Computed values

Task: estimate the r2SCAN result for CuSn₂ in I4/mcm.
Answer: V_zz(Cu) -1.68 ×10²¹ V/m², quadrupole asymmetry parameter for copper 0.00, magnitude of the Cu quadrupole coupling constant 8.95 MHz, maximum copper nuclear quadrupole resonance (NQR) frequency 4.48 MHz, V_zz(Sn) -4.11 ×10²¹ V/m² and quadrupole asymmetry parameter for tin 0.22

Task: estimate the r2SCAN result for RbPb₂IO₆ in P2₁/c.
Answer: V_zz(I) 7.55 ×10²¹ V/m², quadrupole asymmetry parameter for iodine 0.47, magnitude of the I quadrupole coupling constant 126 MHz and maximum iodine nuclear quadrupole resonance (NQR) frequency 36.2 MHz

Task: estimate the r²SCAN+U result for Cs₂PuCl₆ in P-3m1.
Answer: V_zz(Cs) 0.55 ×10²¹ V/m², quadrupole asymmetry parameter for cesium 0.81, magnitude of the Cs quadrupole coupling constant 0.045 MHz, maximum cesium nuclear quadrupole resonance (NQR) frequency 0.009 MHz, V_zz(Cl) 5.71 ×10²¹ V/m² and quadrupole asymmetry parameter for chlorine 0.21

Q: What does r2SCAN give for HfV3Ga2N2 in P3m1?
A: The V_zz(Hf) is 9.01 ×10²¹ V/m², the quadrupole asymmetry parameter for hafnium is 0.07, the magnitude of the Hf quadrupole coupling constant is 734 MHz and the maximum hafnium nuclear quadrupole resonance (NQR) frequency is 157 MHz.

Task: estimate the r2SCAN result for YSc2Zr3N6 in C2/m.
Answer: V_zz(Y) -0.35 ×10²¹ V/m², quadrupole asymmetry parameter for yttrium 0.51, V_zz(Sc) 0.16 ×10²¹ V/m², quadrupole asymmetry parameter for scandium 1, magnitude of the Sc quadrupole coupling constant 0.875 MHz and maximum scandium nuclear quadrupole resonance (NQR) frequency 0.167 MHz

Task: estimate the r2SCAN result for Ca3Mg2Al in Cmmm.
Answer: V_zz(Al) 0.36 ×10²¹ V/m², quadrupole asymmetry parameter for aluminum 0.81, magnitude of the Al quadrupole coupling constant 1.26 MHz and maximum aluminum nuclear quadrupole resonance (NQR) frequency 0.344 MHz

Task: estimate the r2SCAN result for AgCrIO6 in P-31c.
Answer: V_zz(I) 5.14 ×10²¹ V/m², quadrupole asymmetry parameter for iodine 0.04, magnitude of the I quadrupole coupling constant 85.5 MHz, maximum iodine nuclear quadrupole resonance (NQR) frequency 25.6 MHz, V_zz(O) 12.8 ×10²¹ V/m² and quadrupole asymmetry parameter for oxygen 0.57

Q: What does r2SCAN give for CaMnNiAs₂ in I-4m2?
A: The V_zz(Ca) is -0.15 ×10²¹ V/m², the quadrupole asymmetry parameter for calcium is 0.00, the magnitude of the Ca quadrupole coupling constant is 0.152 MHz, the maximum calcium nuclear quadrupole resonance (NQR) frequency is 0.033 MHz, the V_zz(Mn) is 1.91 ×10²¹ V/m² and the quadrupole asymmetry parameter for manganese is 0.00.

Task: estimate the r²SCAN+rVV10 result for Tb10B2Br15 in P-1.
Answer: V_zz(B) 0.09 ×10²¹ V/m², quadrupole asymmetry parameter for boron 0.59, magnitude of the B quadrupole coupling constant 0.085 MHz and maximum boron nuclear quadrupole resonance (NQR) frequency 0.045 MHz

Task: estimate the r²SCAN+rVV10 result for C₆H₁₂BO₄N₂Br in P1.
Answer: V_zz(B) -1.26 ×10²¹ V/m², quadrupole asymmetry parameter for boron 0.45, magnitude of the B quadrupole coupling constant 1.24 MHz, maximum boron nuclear quadrupole resonance (NQR) frequency 0.639 MHz, V_zz(Br) -3.64 ×10²¹ V/m² and quadrupole asymmetry parameter for bromine 0.85

Q: What does r2SCAN give for SrPd(SeO₃)₂ in C2/c?
A: The V_zz(Sr) is 2.31 ×10²¹ V/m², the quadrupole asymmetry parameter for strontium is 0.42, the magnitude of the Sr quadrupole coupling constant is 17.0 MHz, the maximum strontium nuclear quadrupole resonance (NQR) frequency is 2.80 MHz, the V_zz(Se) is -34.5 ×10²¹ V/m² and the quadrupole asymmetry parameter for selenium is 0.15.

Q: What does r2SCAN give for Rb2NaTlF6 in C2/m?
A: The V_zz(Rb) is -0.47 ×10²¹ V/m², the quadrupole asymmetry parameter for rubidium is 0.41, the magnitude of the Rb quadrupole coupling constant is 1.50 MHz, the maximum rubidium nuclear quadrupole resonance (NQR) frequency is 0.773 MHz, the V_zz(Na) is 0.05 ×10²¹ V/m² and the quadrupole asymmetry parameter for sodium is 0.30.

Task: estimate the r²SCAN+rVV10 result for HoAgTe2 in P-421m.
Answer: V_zz(Ag) 4.40 ×10²¹ V/m², quadrupole asymmetry parameter for silver 0.00, V_zz(Te) 12.3 ×10²¹ V/m² and quadrupole asymmetry parameter for tellurium 0.90

Task: estimate the r²SCAN+rVV10 result for CsSb₄O₆Br in P6/mmm.
Answer: V_zz(Cs) 7.11 ×10²¹ V/m², quadrupole asymmetry parameter for cesium 0.00, magnitude of the Cs quadrupole coupling constant 0.590 MHz, maximum cesium nuclear quadrupole resonance (NQR) frequency 0.126 MHz, V_zz(Sb) -31.4 ×10²¹ V/m² and quadrupole asymmetry parameter for antimony 0.00

Q: What does r2SCAN give for Hf₃Co₂Ni in Cmmm?
A: The V_zz(Co) is -0.20 ×10²¹ V/m², the quadrupole asymmetry parameter for cobalt is 0.90, the magnitude of the Co quadrupole coupling constant is 1.99 MHz, the maximum cobalt nuclear quadrupole resonance (NQR) frequency is 0.388 MHz, the V_zz(Ni) is -0.45 ×10²¹ V/m² and the quadrupole asymmetry parameter for nickel is 0.02.

Q: What does r²SCAN+U give for NaCuPd2F8 in C2/m?
A: The V_zz(Na) is 1.08 ×10²¹ V/m², the quadrupole asymmetry parameter for sodium is 0.69, the magnitude of the Na quadrupole coupling constant is 2.70 MHz, the maximum sodium nuclear quadrupole resonance (NQR) frequency is 1.45 MHz, the V_zz(Cu) is 27.8 ×10²¹ V/m² and the quadrupole asymmetry parameter for copper is 0.17.